DFT results

r2SCAN+SOC gives TaNb$_{7}$Pt$_{4}$ [No. 107] a density of electronic states g(E) within roughly 0.4 eV on either side of the Fermi level of 0.785 states/eV per atom and a mixing energy relative to Nb$_{2}$Pt and Ta$_{2}$Pt in the P4/nmm structure of 5.503 meV/atom. HSE06 gives YCoIn2 [Cmcm] a density of electronic states g(E) within roughly 0.4 eV on either side of the Fermi level of 0.534 states/eV per atom.